Computed values

- ZnS (space group P63/mmc): DFT (PBEsol) energy relative to the P63mc (form 1) structure 293.7 meV/atom